Within r2SCAN+rVV10, lithium- and aluminum-codoped wurtzite ZnO, with 25% and 25% of cation sites occupied, respectively (fully relaxed, single Zn24Li12Al12O48 SQS) is found to have a volumetric mass density of 4.372 g cm⁻³, an effective polar phonon frequency (⊥ c) of 412 cm⁻¹ and an effective polar phonon frequency parallel to c of 410 cm⁻¹.

the polar Pca2₁ phase of ZrO2 with 6.25 cat.% Gd and compensating vacancies on 1.56% of O sites ((001) film, -3% epitaxial strain, one Zr30Gd2O63 SQS supercell) was studied in r2SCAN+rVV10, where its volumetric mass density equals 6.374 g cm⁻³ and its effective infrared-active mode frequency equals 293 cm⁻¹.